- a-SiO<sub>2</sub> with OH coverage of 4.1 nm⁻², C atom (in C5H15N2Si; bonded to 3 H and Si) of the adsorbed product of the step O-H* + SiMe2(NMe2)2 → O-SiMe(NMe2)2* + CH4, coverage 0.69 per nm²: r²SCAN on r²SCAN+rVV10 geometries (remark: one small patch, and a learned potential made the glass; the surface is metastable, as it has a lower form; the product may have lower forms) Bader effective charge of carbon in the ground state -0.80 e, net Bader charge of the core-ionized carbon atom, core-hole charge included -1.40 e, gain in QTAIM electron population of the adsorbate due to the core hole (exaggerates the charge transfer) 0.07
- 0.25 ML O(hcp)/Ru(0001)-(2×2), C atom (bonded to H, 2 C and Ru; one of 7 alike) of intact adsorbed Ru(EtCp)2, coverage 0.99 per nm²: r²SCAN on r²SCAN+rVV10 geometries (remark: the hole is probably overscreened in this small cell) net Bader charge of the core-ionized carbon atom, core-hole charge included -1.23 e, gain in QTAIM electron population of the adsorbate due to the core hole (exaggerates the charge transfer) 0.45